{"compound": "Ba4SbAs", "space_group": "P4/mmm", "method": "HSE12", "density of electronic states g(E) within roughly 0.2 eV on either side of the Fermi level [states/eV per atom]": 0.410, "Hill shear modulus [GPa]": 12.39, "isotropic Young's modulus in the Voigt–Reuss–Hill (VRH) scheme [GPa]": 32.30, "single-crystal elastic constant C11 [GPa]": 43.17, "single-crystal elastic constant C12 [GPa]": 24.82, "single-crystal elastic constant C13 [GPa]": 14.36}
{"compound": "IrZnGa", "space_group": "P-62m", "method": "GGA-PBEsol", "density of electronic states g(E) within roughly 0.2 eV on either side of the Fermi level [states/eV per atom]": 0.381, "Hill shear modulus [GPa]": 52.21, "isotropic Young's modulus in the Voigt–Reuss–Hill (VRH) scheme [GPa]": 142.4, "single-crystal elastic constant C11 [GPa]": 269.4, "single-crystal elastic constant C12 [GPa]": 181.5, "single-crystal elastic constant C13 [GPa]": 114.6}
{"compound": "VCuAl2", "space_group": "P4/mmm", "system": "same cell size and shape as VPtAl2", "method": "LDA (VWN)", "density of electronic states g(E) within roughly 0.2 eV on either side of the Fermi level [states/eV per atom]": 0.470, "⟨vF⟩ [10⁵ m/s]": 3.504}
{"compound": "Ta5Pt", "space_group": "C2/m", "system": "(100)-plane biaxial strain: -0.75%", "method": "optB88-vdW", "density of electronic states g(E) within roughly 0.2 eV on either side of the Fermi level [states/eV per atom]": 0.657, "elastic strain energy [meV per atom]": 1.593, "average in-plane stress (tensile positive) [GPa]": -2.149}
{"compound": "MgScIrPt", "space_group": "F-43m", "method": "r²SCAN+rVV10", "remark": "doubtful", "density of electronic states g(E) within roughly 0.2 eV on either side of the Fermi level [states/eV per atom]": 0.287}
{"compound": "Cu4TeSe5", "space_group": "I4/m", "method": "optB88-vdW", "density of electronic states g(E) within roughly 0.2 eV on either side of the Fermi level [states/eV per atom]": 0.479}
{"compound": "MgPd5Se", "space_group": "P4/mmm", "system": "same cell size and shape as MgPd5Te", "method": "optB86b-vdW", "density of electronic states g(E) within roughly 0.2 eV on either side of the Fermi level [states/eV per atom]": 0.325}
{"compound": "VPd2Au", "space_group": "P4/mmm", "system": "-1.5% [100] uniaxial strain", "method": "rSCAN", "density of electronic states g(E) within roughly 0.2 eV on either side of the Fermi level [states/eV per atom]": 0.832, "⟨vF⟩ [10⁵ m/s]": 4.350}
{"compound": "YTi2Mn3", "space_group": "P4/mmm", "method": "LDA", "remark": "doubtful", "density of electronic states g(E) within roughly 0.2 eV on either side of the Fermi level [states/eV per atom]": 1.327, "spin polarisation near the Fermi level [%]": -38.54, "largest single-site spin moment (m_max) [μB]": 2.330}
{"compound": "Y2ZnGa", "space_group": "P4/mmm", "method": "HSE06", "density of electronic states g(E) within roughly 0.2 eV on either side of the Fermi level [states/eV per atom]": 0.495, "⟨vF⟩ [10⁵ m/s]": 4.380}
{"compound": "W4AuSnC2", "space_group": "P-6m2", "method": "GGA-PBEsol", "density of electronic states g(E) within roughly 0.2 eV on either side of the Fermi level [states/eV per atom]": 0.745}
{"compound": "LaNi2Ga", "space_group": "P63/mmc", "method": "r²SCAN-L", "density of electronic states g(E) within roughly 0.2 eV on either side of the Fermi level [states/eV per atom]": 0.709}
{"compound": "MnFeZn4", "space_group": "P4/mmm", "system": "+1.6% uniaxial strain along [100], other dimensions held", "method": "vdW-DF", "density of electronic states g(E) within roughly 0.2 eV on either side of the Fermi level [states/eV per atom]": 0.556, "spin polarisation near the Fermi level [%]": -30.55, "largest single-site spin moment (m_max) [μB]": 3.133}
{"compound": "Sc2TeS", "space_group": "R-3m", "system": "same cell size and shape as Y2TeS", "method": "optB88-vdW", "density of electronic states g(E) within roughly 0.2 eV on either side of the Fermi level [states/eV per atom]": 0.586, "⟨vF⟩ [10⁵ m/s]": 2.231}
{"compound": "AgInTe2 (silver indium ditelluride)", "space_group": "R3m", "method": "vdW-DF-cx", "density of electronic states g(E) within roughly 0.2 eV on either side of the Fermi level [states/eV per atom]": 0.187, "⟨vF⟩ [10⁵ m/s]": 3.486, "Hill shear modulus [GPa]": 7.92, "isotropic Young's modulus in the Voigt–Reuss–Hill (VRH) scheme [GPa]": 22.39, "single-crystal elastic constant C11 [GPa]": 61.24, "single-crystal elastic constant C12 [GPa]": 50.27}
{"compound": "TiGaAs", "space_group": "P4/nmm", "method": "r²SCAN+SOC", "density of electronic states g(E) within roughly 0.2 eV on either side of the Fermi level [states/eV per atom]": 0.635}